{"compound": "decomposition of surface-bound HCOOH to surface-bound HCOO and hydrogen adatom on Ru(0001)", "method": "RPBE//rev-vdW-DF2", "remark": "not checked against measurements", "energy change of the surface reaction, each species adsorbed on its own [eV]": -0.86}
{"compound": "the reaction CH3C(O)2CHC(CH3)O* → CH3C(O)2CHC(CH2)O* + H* on Mo(111)", "method": "rev-vdW-DF2", "remark": "not checked against measurements", "energy change of the surface reaction, each species adsorbed on its own [eV]": -0.35}